Within r²SCAN, La3YV4O16 (lanthanum yttrium vanadium oxide) (C222) is found to have a highest lattice vibrational frequency of 948 1/cm, a highest longitudinal-optic mode frequency at the Brillouin zone centre of 947 1/cm, a phonon band center of 372 1/cm, a Debye temp. (from avg. phonon frequency) of 714 K, a width of the widest forbidden frequency range between phonon bands of 260 1/cm and a phonon zero-point energy E_ZP of 69.2 meV/atom.
Within r²SCAN+rVV10, Sn2Sb2Te5 (P-3m1) is found to have a highest lattice vibrational frequency of 162 1/cm, a phonon band center of 85 1/cm, a Debye temp. (from avg. phonon frequency) of 163 K, a width of the widest forbidden frequency range between phonon bands of 0 1/cm, a phonon zero-point energy E_ZP of 15.8 meV/atom and a gravimetric heat capacity at constant volume (298 K) of 0.198 J/(g K).
Within r²SCAN, Hg2Sb2O7 (Fd-3m) is found to have a highest lattice vibrational frequency of 828 1/cm, a phonon band center of 337 1/cm, a Debye temp. (from avg. phonon frequency) of 646 K, a width of the widest forbidden frequency range between phonon bands of 87 1/cm, a phonon zero-point energy E_ZP of 62.6 meV/atom and a gravimetric heat capacity at constant volume (298 K) of 0.283 J/(g K).
Within r²SCAN, TlBa2CuHgO5 (I4mm) (remark: has imaginary modes; may be too low, without LO-TO splitting) is found to have a highest lattice vibrational frequency of 614 1/cm.